We ran MS-PBEl on Pt$_{6}$SiGe (#8) (remark: doubtful: it includes the strain energy of another functional's geometry) and found that its energy of mixing from Pt3Si and Pt3Ge in the C2/m structure is 4.286 meV/atom.